Calculated properties

We ran r²SCAN on a neutral Nb vacancy (next to 1 Al, 12 Fe and 3 Ta) in TaNb2Fe8Al (P3m1) (36-atom cell, from the pure elements) and found that its formation energy E$_f$ is 3.2 eV.
When a neutral Hg vacancy (site 5 of 5) in Hg5ZnTe6 (P3m1) (48-atom cell, from the pure elements) is calculated with r²SCAN+D4 (remark: doubtful: it includes the strain energy of another functional's geometry), the formation energy E$_f$ is 1.7 eV.
We ran PET-OMat-S (machine-learned potential) on a neutral vacancy on the Mn sublattice (next to 1 Cr and 6 Te) in CrTiMn$_2$Te$_6$ (R3) (30-atom cell, chemical potentials of the pure elements) and found that its formation energy E$_f$ is 0.5 eV.
We ran SOGGA on a neutral Ga-on-P antisite defect (site 2 of 3) in GaIn$_5$P$_3$As$_3$ (Pm) (24-atom cell, chemical potentials of the pure elements) (remark: doubtful) and found that its formation energy E$_f$ is 1.8 eV.
We ran GGA-PBEsol on a neutral vacancy on the Cu sublattice (site 1 of 4) in In$_3$Cu$_8$Hf (P3m1) (36-atom cell, chemical potentials of the pure elements) and found that its formation energy E$_f$ is 1.2 eV.
We ran HSE on a neutral Na-on-Li antisite defect in Be$_2$LiNaP$_2$ (P-3m1) (54-atom cell, chemical potentials of the pure elements) (remark: doubtful: it includes the strain energy of another functional's geometry) and found that its formation energy E$_f$ is 0.6 eV.
When a neutral Ti-on-Ta antisite defect in NbTaTi$_2$C$_3$ (R3m) (28-atom cell, chemical potentials of the pure elements) is calculated with r²SCAN, the formation energy E$_f$ is -0.5 eV.
We ran PET-MAD-S 1.6 (machine-learned potential) on a neutral H interstitial defect in NbTi$_2$Si$_6$ (C222) (36-atom cell, chemical potentials of the pure elements) and found that its formation energy E$_f$ is 0.4 eV.
We ran GGA-PBEsol on a neutral Pd-on-Au antisite defect (site 2 of 2) in Ag$_5$Au$_4$Pd (P4/mmm) (40-atom cell, chemical potentials of the pure elements) and found that its formation energy E$_f$ is -0.2 eV.
When a neutral Zn-on-Pd antisite defect (site 2 of 2) in ZnPd$_6$Zr (P4/mmm) (32-atom cell, chemical potentials of the pure elements) is calculated with r²SCAN+rVV10, the formation energy E$_f$ is -0.5 eV.
We ran GGA-PBEsol on a neutral Ir-on-Y antisite defect in NiIrScY (F-43m) (32-atom cell, chemical potentials of the pure elements) and found that its formation energy E$_f$ is 1.8 eV.
We ran HSE on a neutral vacancy on the C sublattice in CsBC$_4$N$_4$ (C2/c) (40-atom cell, chemical potentials of the pure elements) and found that its formation energy E$_f$ is 2.5 eV.
When a neutral Mo-on-W antisite (next to 5 S and 1 Te) in WMoS3Te (Pm) (24-atom cell, from the pure elements) is calculated with rev-vdW-DF2, the formation energy E$_f$ is -0.3 eV.
We ran r²SCAN on a neutral H interstitial defect in AuNiTe$_4$ (P2/m) (24-atom cell, chemical potentials of the pure elements) and found that its formation energy E$_f$ is 0.6 eV.
When a neutral Cl-on-Zr antisite in a sheet of ZrCl (36-atom cell, Zr-rich) is calculated with vdW-DF2 (remark: doubtful: it includes the strain energy of another functional's geometry), the formation energy E$_f$ is 2.9 eV.
When a neutral Si vacancy in orthorhombic TiNiSi (Pnma) (24-atom cell, from the pure elements) is calculated with HSE (remark: doubtful: it includes the strain energy of another functional's geometry), the formation energy E$_f$ is 4.1 eV.
When a neutral Si interstitial in LaSrSi$_3$ (Cmcm) (30-atom cell, chemical potentials of the pure elements) is calculated with GGA-PBEsol, the formation energy E$_f$ is 2.4 eV.
We ran GGA-PBEsol on a neutral F interstitial in CaZn3F8 (Cm) (36-atom cell, from the pure elements) and found that its formation energy E$_f$ is 0.4 eV.
When a neutral Sb-on-Al antisite (site 5 of 5) in InAl5Sb6 (Pm) (24-atom cell, from the pure elements) is calculated with r²SCAN, the formation energy E$_f$ is 2.0 eV.
We ran PET-OMat-S (machine-learned potential) on a neutral vacancy on the Ru sublattice (site 2 of 4) in NiCo$_3$Ru$_2$ (Pm) (36-atom cell, chemical potentials of the pure elements) and found that its formation energy E$_f$ is 1.7 eV.
We ran GGA-PBEsol on a neutral vacancy on the N sublattice in TiZrN (C2/m) (36-atom cell, chemical potentials of the pure elements) and found that its formation energy E$_f$ is 4.5 eV.
When a neutral La vacancy in CaLa2Bi9 (P4/mmm) (24-atom cell, from the pure elements) is calculated with PET-OMAD-S (machine-learned potential) (remark: doubtful: it relaxed to a cell whose proportions differ from the given one's by over 8%), the formation energy E$_f$ is 2.1 eV.
When a neutral vacancy on the Ti sublattice (site 1 of 2) in Ti$_3$ZrO$_8$ (P-4m2) (48-atom cell, chemical potentials of the pure elements) is calculated with optPBE-vdW (remark: doubtful: it includes the strain energy of another functional's geometry), the formation energy E$_f$ is 15.8 eV.
We ran r²SCAN+SOC on a neutral vacancy on the Te sublattice (site 1 of 3) in Hf$_5$Se$_7$Te$_3$ (P3m1) (45-atom cell, chemical potentials of the pure elements) (remark: doubtful: it includes the strain energy of another functional's geometry) and found that its formation energy E$_f$ is 2.9 eV.
We ran r²SCAN+rVV10 on a neutral Se-on-Pb antisite (site 1 of 4) in Pb8S4SeTe3 (P-1) (32-atom cell, from the pure elements) (remark: doubtful: it includes the strain energy of another functional's geometry) and found that its formation energy E$_f$ is 2.2 eV.
We ran HSE on a neutral B-on-As antisite defect in AlB$_2$P$_2$As (Cmc2$_1$) (72-atom cell, chemical potentials of the pure elements) (remark: doubtful: it includes the strain energy of another functional's geometry) and found that its formation energy E$_f$ is 2.8 eV.
We ran LDA on a neutral Te interstitial in Zn$_2$Cd$_5$Te$_7$ (R3m) (42-atom cell, chemical potentials of the pure elements) (remark: doubtful: it includes the strain energy of another functional's geometry) and found that its formation energy E$_f$ is 1.1 eV.
We ran GGA-PBEsol on a neutral Pd-on-vanadium antisite defect in Pd$_9$VTi$_2$ (P4/mmm) (48-atom cell, chemical potentials of the pure elements) and found that its formation energy E$_f$ is 0.1 eV.
We ran rev-vdW-DF2 on a neutral Hf vacancy (14-fold site) in Hf5Fe2Au (I4/mcm) (32-atom cell, from the pure elements) (remark: doubtful: it includes the strain energy of another functional's geometry) and found that its formation energy E$_f$ is 2.3 eV.
We ran r²SCAN on a neutral vacancy on the Yb sublattice (site 3 of 3) in Au$_3$Yb$_7$ (P6$_3$mc) (40-atom supercell, Au-rich conditions) (remark: doubtful) and found that its formation energy E$_f$ is 0.5 eV.
We ran r²SCAN+rVV10 on a neutral vacancy on the N sublattice (site 1 of 2) in Hf$_4$CN$_3$ (P4/mmm) (32-atom cell, chemical potentials of the pure elements) and found that its formation energy E$_f$ is 3.8 eV.
We ran HSE on a neutral N interstitial in SrCa2ZnN (P4/mmm) (30-atom cell, from the pure elements) (remark: doubtful: it includes the strain energy of another functional's geometry) and found that its formation energy E$_f$ is -0.9 eV.